First-principles data

## rhombohedral BrCl4Na4Tl (R-3m, rhombohedral), (11-20) surface plane, thickness t = 6.1 Å
GGA-PBEsol results
surface energy: 0.30 J m-2

## epsilon-FeSi-type NiSi, neutral H in an interstitial position, Si-rich environment, 32 atoms per supercell
GGA-PBE results
remark: doubtful: it includes the strain energy of another functional's geometry
defect formation energy: 1.57 eV

## NaNCO (R3m), neutral Na vacancy, 52-atom cell, from the pure elements
r²SCAN results
defect formation energy: 5.15 eV

## In4AlP2As3 (C2)
GGA-PBEsol results
a: 13.18 Å
lattice parameter b: 5.910 Å
cell parameter along the c axis: 9.330 Å
calculated density: 4.984 g/cm³
average distance from each atom to its closest neighbor: 2.489 Å
conventional unit cell angle β: 134.8 °

## MgZnCdO3 (Cm)
SevenNet-l3i5 (machine-learned potential) results
transverse wave speed c_T in a polycrystalline solid: 2.515 km/s
θ_D^el: 352.0 K

## orthorhombic Cl2Sr (Pnnm, orthorhombic), (100) surface plane, thickness t = 16.5 Å
GGA-PBEsol results
surface energy: 0.26 J m-2

## trigonal AlAsGa2Sb2 (P3m1, trigonal), Te substituting for Sb (next to 3 Al and 1 Ga), substituted fraction x = 1/8
PET-OMAD-S (machine-learned potential) results
energy of substitution: -0.38 eV

## tetragonal Al3Zr, (100) surface plane, thickness t = 6.0 Å
GGA-PBEsol results
density of states within about 0.2 eV of the Fermi energy: 0.688 states/eV per atom